Computed values

According to ωB97M-V//ωB97X-D3(BJ), the gas-phase oxidative addition Ir(MeCp) + HBr → IrH(MeCp)Br (remark: this method missed its lab check on transition metals' reaction enthalpies; strong spin-orbit coupling is left out) has a reaction enthalpy at 298 K of -362.3 kJ/mol, a Gibbs energy of reaction at 100 °C and 1 bar of -302.0 kJ/mol, a Gibbs energy of reaction at 200 °C and 1 bar of -285.4 kJ/mol, a Gibbs energy of reaction at 300 °C and 1 bar of -268.8 kJ/mol and a Gibbs energy of reaction at 400 °C and 1 bar of -252.2 kJ/mol.
At the PBE0-D3(BJ)//ωB97X-D3(BJ) level, the gas-phase oxidative addition IrCp(CO) + Cl2 → IrCpCl2(CO) (remark: the same calculation in ωB97M-V missed its lab check on transition metals' reaction enthalpies; strong spin-orbit coupling is left out) shows a reaction enthalpy at 298 K of -396.0 kJ/mol.